Computed values

PBE0 gives SrHgHf7O16 (R3) a magnetic moment per atom of 0.00 μB/atom.
the study of a defect (r2SCAN+rVV10, against HSE06's band edges) predicts that a vanadium-on-tin substitution in ordered CdSnSb<sub>0.5</sub>As<sub>1.5</sub> (C2, monoclinic) has a ΔH<sub>f</sub> of the defect at E<sub>F</sub> = E<sub>VBM</sub> + E<sub>g</sub>/2 in its most favorable growth limit of 1.59 eV and a defect formation energy at mid-gap on the lowest-energy site under the most favorable growth conditions of 1.59 eV.
optB86b-vdW predicts that ZnBeSi2N4 (I-4) has a ΔE<sub>f</sub> of -1.10 eV per atom.
r²SCAN predicts that Fe<sub>4</sub>Co<sub>5</sub>Ge (C2/m, monoclinic) has an average formation energy E<sub>f</sub> for a vacancy set of 1.41 eV.
G0W0 from r2SCAN gives double perovskite Ba<sub>2</sub>YBiO<sub>6</sub> (Fm-3m, cubic) a calculated G₀W₀ gap of 4.42 eV.
r²SCAN predicts that Zr<sub>4</sub>ON<sub>4</sub> (C2/m, monoclinic) has a volume of 13.2 Å³/atom.
r2SCAN+rVV10 predicts that TiTe<sub>5</sub>(041) (Cmcm, orthorhombic) has an E<sub>surf</sub> of 0.25 J/m².
r²SCAN predicts that InSbO<sub>3</sub> (Pna2<sub>1</sub>, orthorhombic) has an incompressibility of 104 GPa.
HSE06 predicts that InAsTe<sub>3</sub> (R3m, rhombohedral) has a calculated E<sub>gap</sub> of 1.00 eV.
r2SCANh gives GaHf3N2 (P63/mmc) a volume of 14.1 Å³/atom.
r²SCAN predicts that Hf2Ag (I4/mmm) has a magnetic moment per atom of 0.00 μB/atom.
G0W0 with spin-orbit coupling gives PbGa<sub>2</sub>O<sub>4</sub> (Ama2, orthorhombic) a calculated E<sub>gap</sub> of 5.40 eV.